Computed values

Calculations on the Co2Ge2Y (103) surface in I4/mmm (spin-unpolarized) with DFT-r2SCAN yield a surface energy γ of 1.49 J m⁻².
With DFT-r2SCAN, we obtain for the zirconium nickel tin half-Heusler (110) surface (spin-unpolarized) a surface energy γ of 2.03 J m⁻².
With r2SCAN+rVV10, we obtain for the AsOYZn (102) surface in P4/nmm a surface energy γ of 0.92 J m⁻².
With DFT-r2SCAN, we obtain for the B2CaMgO6Sr (001) surface in Cm a surface energy γ of 0.65 J m⁻².
With r2SCAN+rVV10, we obtain for the Cl8Mg3Tl2 (101) surface in C2/m a surface energy γ of 0.27 J m⁻².
Calculations on the AgCdCuS4Si (103) surface in I-4 with DFT-r2SCAN yield a surface energy γ of 0.49 J m⁻².
Calculations on the (001) surface of KTe2F9 in P-1 with r2SCAN+rVV10 yield a surface energy γ of 0.25 J m⁻².
With DFT-r2SCAN, we obtain for the CuF4Li2 (021) surface in Pc a surface energy γ of 0.51 J m⁻².
With r2SCAN+D4, we obtain for the C8F12PtS4 (001) surface in P21/c a surface energy γ of 0.09 J m⁻².
With r2SCAN+rVV10, we obtain for the CuHgTe2 (213) surface in I-42d a surface energy γ of 0.45 J m⁻².
With r2SCAN+rVV10, we obtain for the (411) surface of V5Ge3 in I4/mcm a surface energy γ of 2.30 J m⁻².
Calculations on the (001) surface of La5N4F in Immm with DFT-r2SCAN yield a surface energy γ of 0.76 J m⁻².